First-principles data

Co<sub>2</sub>Si (dicobalt silicide) (Pnma, no. 62), randomly distributed substitutional Co on Si sites, 12.0 per 100 lattice sites, or 36% of the Si sites, begun with parallel moments by GGA-PBEsol -> r.m.s. atomic displacement √⟨u²⟩ relative to the lattice sites 0.09 Å, largest principal strain against the perfect crystal at equal volume, in any cell, uncertain by up to 2 points 0.9 %
Ta<sub>2</sub>N (tantalum heminitride) (P-3m1, no. 164), randomly distributed substitutional Ru on Ta sites, 3.0 per 100 lattice sites, or 5% of the Ta sites by GGA-PBEsol -> r.m.s. atomic displacement √⟨u²⟩ relative to the lattice sites 0.09 Å, largest principal strain against the perfect crystal at equal volume, in any cell, uncertain by up to 2 points 1.1 %
Al<sub>3</sub>Sc (scandium trialuminide) (Pm-3m, no. 221), randomly distributed substitutional Pd on Al sites, 2.9 per 100 lattice sites, or 4% of the Al sites by GGA-PBEsol -> r.m.s. atomic displacement √⟨u²⟩ relative to the lattice sites 0.05 Å, largest principal strain against the perfect crystal at equal volume, in any cell, uncertain by up to 2 points 0.4 %
NiAl (nickel monoaluminide) (Pm-3m, no. 221), randomly distributed substitutional Zr on Al sites, 6.1 per 100 lattice sites, or 12% of the Al sites by GGA-PBEsol -> r.m.s. atomic displacement √⟨u²⟩ relative to the lattice sites 0.09 Å, largest principal strain against the perfect crystal at equal volume, in any cell, uncertain by up to 2 points 0.6 %
Al (Fm-3m), randomly placed F atoms on Al sites, 12.0 per 100 lattice sites by GGA-PBEsol (remark: the lattice partly rebuilt itself on relaxing) -> r.m.s. atomic displacement √⟨u²⟩ relative to the lattice sites 0.58 Å, largest principal strain against the perfect crystal at equal volume, in any cell, uncertain by up to 2 points 1.0 %
Ta (elemental tantalum) (Im-3m, no. 229), randomly distributed substitutional Cu on Ta sites, 6.0 per 100 lattice sites by GGA-PBEsol -> r.m.s. atomic displacement √⟨u²⟩ relative to the lattice sites 0.05 Å, largest principal strain against the perfect crystal at equal volume, in any cell, uncertain by up to 2 points 0.4 %
Mo (molybdenum) (Im-3m, no. 229), randomly distributed substitutional Cr on Mo sites, 6.0 per 100 lattice sites, begun with parallel moments by GGA-PBEsol -> r.m.s. atomic displacement √⟨u²⟩ relative to the lattice sites 0.03 Å, largest principal strain against the perfect crystal at equal volume, in any cell, uncertain by up to 2 points 0.1 %
Ir (iridium) (Fm-3m, no. 225), randomly distributed substitutional Sn on Ir sites, 2.9 per 100 lattice sites by GGA-PBEsol -> r.m.s. atomic displacement √⟨u²⟩ relative to the lattice sites 0.03 Å, largest principal strain against the perfect crystal at equal volume, in any cell, uncertain by up to 2 points 0.1 %
NiSi (nickel monosilicide) (Pnma, no. 62), randomly distributed substitutional S on Si sites, 3.1 per 100 lattice sites, or 6% of the Si sites by GGA-PBEsol -> r.m.s. atomic displacement √⟨u²⟩ relative to the lattice sites 0.04 Å, largest principal strain against the perfect crystal at equal volume, in any cell, uncertain by up to 2 points 1.6 %
Ru (elemental ruthenium) (P6<sub>3</sub>/mmc, no. 194), randomly distributed substitutional Ag on Ru sites, 12.0 per 100 lattice sites by GGA-PBEsol -> r.m.s. atomic displacement √⟨u²⟩ relative to the lattice sites 0.06 Å, largest principal strain against the perfect crystal at equal volume, in any cell, uncertain by up to 2 points 0.6 %
Cu (Fm-3m), randomly placed Zr atoms on Cu sites, 2.9 per 100 lattice sites by GGA-PBEsol -> r.m.s. atomic displacement √⟨u²⟩ relative to the lattice sites 0.09 Å, largest principal strain against the perfect crystal at equal volume, in any cell, uncertain by up to 2 points 1.3 %
TiSi2 (Fddd), randomly placed Ir atoms on Ti sites, 11.9 per 100 lattice sites, or 36% of the Ti sites by GGA-PBEsol (remark: a cell changed shape, which a film might not allow) -> r.m.s. atomic displacement √⟨u²⟩ relative to the lattice sites 0.18 Å, largest principal strain against the perfect crystal at equal volume, in any cell, uncertain by up to 2 points 4.1 %